First-principles data

We ran r2SCAN+rVV10 on Mn substituting for Al in TaCo2Al (Fm-3m) (1 in 8) and found that its DOS near EF (about ±0.4 eV) is 0.238 states/eV per atom, its spin polarization near the Fermi level is 97.22 %, its total magnetic moment per cell is 20 μ_B and its maximum local spin moment is 3.629 μ_B. When a neutral Si vacancy in Nb2PtSi2 (P4/mbm) (30-atom cell) is calculated with HSE, the DOS near EF (about ±0.4 eV) is 0.396 states/eV per atom. We ran r²SCAN on Nb2MnPd9 (P4/mmm) and found that its lattice parameter a is 3.928 Å and its unit-cell parameter c is 11.81 Å. We ran HSE on orthorhombic BaCaMg₄Bi₄ (Cmmm) and found that its average distance d_avg from Ca to the 8 nearest atoms is 3.722 Å. When the (110) face of tetragonal Ga₂SnTe (I4̄2d) (d_slab = 13.1 Å) is calculated with HSE, the electron affinity (EA) is 3.82 eV. We ran LDA on trigonal Ge₂Bi₂Se₅ (P3̄m1) and found that its calculated band gap is 0.33 eV. When tetragonal Ta₃In (P4/mmm) is calculated with HISS, the atomic volume is 18.5 Å3/atom. We ran SCAN+rVV10 on a Cd-on-Mo substitution (4-fold site) in β′-molybdic anhydride (substitution level 1/8) and found that its total magnetic moment per cell is 3.997 μ_B and its maximum local spin moment is 0.988 μ_B. When a N-on-O substitution in rhombohedral Y₃ScO (R3̄m) (substitution level 1/7) is calculated with r²SCAN, the ΔE_sub is 2.72 eV. We ran WC on Ca8As5P (I-4) and found that its DOS near EF (about ±0.4 eV) is 0.657 states/eV per atom. When tetragonal Sr₂Mg₃GaSn₄ (P4̄m2) is calculated with LDA, the DOS near EF (about ±0.4 eV) is 0.311 states/eV per atom. We ran GFN1-xTB (tight binding) on Sn substituting for Si (site 5 of 8) in GeSi8C (Cm) (3.12% Sn) and found that its calculated energy gap between occupied and unoccupied states is 0.046 eV.